DFT results

1. Pt2SnBi in P-6m2, (11-20) surface, 10.6 Å film: HSE06 theoretical VBM–CBM gap 0.00 eV
2. V₂W, (101̄0) surface slab, about 11 Å thick ({211} on the underlying cubic axes), with Nb for the outermost V: HSE06 theoretical VBM–CBM gap 0.00 eV